La3RuPb [No. 221], at the lattice parameters of La3RuSn by r2SCAN meta-GGA → mean NN distance 2.941 Å, average nearest-neighbor distance at the 12-coordinate Pb site 3.841 Å